{"formula": "Ni4CaSi", "sg": "Cmmm", "xc": "r²SCAN", "bulk modulus B0 [GPa]": 146}
{"formula": "Sc3S4", "sg": "I4/mmm", "xc": "r²SCAN", "bulk modulus B0 [GPa]": 89}
{"formula": "SnCu2SeS2", "sg": "Cc", "xc": "r²SCAN", "density ρ [g/cm^3]": 5.13, "energy above the lowest-energy combination of other phases [meV per atom]": 18, "E_coh per atom [eV per atom]": 3.65}
{"formula": "PdSe", "sg": "P42/m", "case": "(111) surface plane", "xc": "r²SCAN+rVV10", "specific surface energy [J/m2]": 0.96}
{"formula": "AlZnAsSe", "sg": "R3m", "xc": "evGW0 from r²SCAN", "evGW0 direct band gap [eV]": 2.82}
{"formula": "Mn4Dy3CaSi4", "sg": "P4mm", "xc": "r²SCAN", "elastic shear modulus [GPa]": 57, "Young's modulus [GPa]": 138}
{"formula": "Sb3SeS3", "sg": "P-1", "xc": "r²SCAN+D4", "density ρ [g/cm^3]": 4.56, "energy above the lowest-energy combination of other phases [meV per atom]": 94, "electronic density of states at the Fermi level N(EF) [per eV per atom]": 0.15}
{"formula": "Y2W2O7", "sg": "C2/m", "case": "(010) surface", "xc": "r²SCAN+U", "NH3 adsorption energy at a metal or metalloid cation site [eV]": -1.58}
{"formula": "ThCr2Si2-type Co2SmSi2", "xc": "GGA-PBEsol", "average volume per atom [Å³/atom]": 14.6}
{"formula": "Lu2CTe", "sg": "P63/mmc", "case": "(10-10) surface plane", "xc": "r²SCAN+rVV10", "specific surface energy [J/m2]": 1.04}
{"formula": "HfSc2S4", "sg": "Cmmm", "xc": "r²SCAN+rVV10", "magnetic moment per atom [Bohr magnetons per atom]": 0.00}
{"formula": "δ-MoN", "sg": "P63mc", "case": "(10-10) surface", "xc": "the study of adsorption in BEEF-vdW (on RPBE's structures)", "σ_BEEF-vdW(ΔE_ads(O)) [eV]": 0.36, "σ_BEEF-vdW(ΔE_ads(N)) [eV]": 0.38, "spread of the difference between the N* and O* binding energies across the BEEF-vdW ensemble [eV]": 0.09}